At the PBEsol+DMFT level, Hf₂TiSiC₄ (P3m1, No. 156) shows a largest lasting moment of a d shell in the paramagnet of 0.000 μB and a largest instantaneous moment of a d shell of 1.460 μB.

According to PBEsol+DMFT, Bi₂CrAlO₆ (R3, No. 146) has a largest lasting moment of a d shell in the paramagnet of 2.905 μB and a largest instantaneous moment of a d shell of 3.042 μB.

At the PBEsol+DMFT level, ReWCr10 (C2/m) shows a largest lasting moment of a d shell in the paramagnet of 0.250 μB, a largest instantaneous moment of a d shell of 2.068 μB and a mass enhancement of the quasiparticles of 1.302.

According to PBEsol+DMFT, WCoGe (P6₃mc, No. 186) has a largest lasting moment of a d shell in the paramagnet of 0.135 μB, a largest instantaneous moment of a d shell of 1.391 μB and a mass enhancement of the quasiparticles of 1.157.

According to PBEsol+DMFT, PdPtBr6 (R-3) (on the lattice of NiPtBr6) has a largest lasting moment of a d shell in the paramagnet of 0.399 μB, a largest instantaneous moment of a d shell of 0.976 μB and a mass enhancement of the quasiparticles of 1.323.

At the PBEsol+DMFT level, FeB-type TiSi ((001)-plane biaxial strain: +1%) shows a largest lasting moment of a d shell in the paramagnet of 0.070 μB, a largest instantaneous moment of a d shell of 1.639 μB and a mass enhancement of the quasiparticles of 1.139.

At the PBEsol+DMFT level, Sc2MnNiAu8 (I4/mmm) shows a largest lasting moment of a d shell in the paramagnet of 3.823 μB and a largest instantaneous moment of a d shell of 3.919 μB.

At the PBEsol+DMFT level, Sr₂CuZnO₄ (P4/mmm, No. 123) ((001)-plane biaxial strain: +1%) shows a largest lasting moment of a d shell in the paramagnet of 0.652 μB and a largest instantaneous moment of a d shell of 0.900 μB.

According to PBEsol+DMFT, ordered Hf₀.₅Ti₀.₅TaGe (P4mm, No. 99) has a largest lasting moment of a d shell in the paramagnet of 0.128 μB, a largest instantaneous moment of a d shell of 1.626 μB and a mass enhancement of the quasiparticles of 1.076.

At the PBEsol+DMFT level, La₂NiZn (Amm2, No. 38) shows a largest lasting moment of a d shell in the paramagnet of 0.044 μB, a largest instantaneous moment of a d shell of 1.009 μB and a mass enhancement of the quasiparticles of 1.058.

According to PBEsol+DMFT, Ti₂SnN (P6₃/mmc, No. 194) has a largest lasting moment of a d shell in the paramagnet of 0.154 μB, a largest instantaneous moment of a d shell of 1.573 μB and a mass enhancement of the quasiparticles of 1.213.

At the PBEsol+DMFT level, ordered Ti₀.₅Zr₀.₅SnSb (P4mm, No. 99) shows a largest lasting moment of a d shell in the paramagnet of 0.127 μB, a largest instantaneous moment of a d shell of 1.660 μB and a mass enhancement of the quasiparticles of 1.080.

According to PBEsol+DMFT, Ba₂RhTaO₆ (Fm3̄m, No. 225) has a largest lasting moment of a d shell in the paramagnet of 0.020 μB and a largest instantaneous moment of a d shell of 1.016 μB.

According to PBEsol+DMFT, FeCu4S4 (I-42m) (+3% uniaxial strain along [001]) has a largest lasting moment of a d shell in the paramagnet of 2.821 μB and a largest instantaneous moment of a d shell of 3.022 μB.

According to PBEsol+DMFT, Co4Rh (I4/m) (+1% biaxial strain in the (001) plane) has a largest lasting moment of a d shell in the paramagnet of 0.876 μB, a largest instantaneous moment of a d shell of 1.677 μB and a mass enhancement of the quasiparticles of 2.381.

According to PBEsol+DMFT, cubic V₃Si (under uniaxial strain of +0.8% in the [111] direction) has a largest lasting moment of a d shell in the paramagnet of 0.288 μB, a largest instantaneous moment of a d shell of 1.874 μB and a mass enhancement of the quasiparticles of 1.299.

At the PBEsol+DMFT level, MgVO2 (C2/m) (-1% uniaxial strain along [100]) shows a largest lasting moment of a d shell in the paramagnet of 2.879 μB and a largest instantaneous moment of a d shell of 2.960 μB.

At the PBEsol+DMFT level, FeRuRh10 (C2/m) (remark: not the ground state) shows a largest lasting moment of a d shell in the paramagnet of 2.517 μB and a largest instantaneous moment of a d shell of 2.811 μB.

According to PBEsol+DMFT, CrCo2Al (Fm-3m) (+2% biaxial strain in the (001) plane) has a largest lasting moment of a d shell in the paramagnet of 2.321 μB and a largest instantaneous moment of a d shell of 2.897 μB.

According to PBEsol+DMFT, MnPd₅ (P6̄2m, No. 189) (strained +4.5% in shear between [11̄00] and [112̄0]) (remark: not the ground state) has a largest lasting moment of a d shell in the paramagnet of 4.139 μB and a largest instantaneous moment of a d shell of 4.212 μB.

At the PBEsol+DMFT level, CuV₂O₆ (P1̄, No. 2) shows a largest lasting moment of a d shell in the paramagnet of 0.803 μB and a largest instantaneous moment of a d shell of 0.933 μB.

At the PBEsol+DMFT level, Ti₂CrN (R3̄m, No. 166) shows a largest lasting moment of a d shell in the paramagnet of 3.448 μB and a largest instantaneous moment of a d shell of 3.761 μB.

According to PBEsol+DMFT, gamma′-TaCo₃ has a largest lasting moment of a d shell in the paramagnet of 0.204 μB, a largest instantaneous moment of a d shell of 1.438 μB and a mass enhancement of the quasiparticles of 1.468.

According to PBEsol+DMFT, V₅Si (Cmmm, No. 65) (external pressure of 3 GPa) has a largest lasting moment of a d shell in the paramagnet of 0.327 μB, a largest instantaneous moment of a d shell of 1.892 μB and a mass enhancement of the quasiparticles of 1.292.